{"compound": "SnGe5Si8", "space_group": "Cm", "system": "neutral Si vacancy (site 7 of 8), 28-atom cell, from the pure elements", "method": "DFT (PBEsol)", "ΔEf [eV]": 2.42}
{"compound": "LaYTiO5", "space_group": "P1", "method": "hybrid DFT (HSE06)", "unit cell dimension a [Å]": 5.359, "length of lattice vector b [Å]": 6.174, "unit-cell edge length c [Å]": 7.536}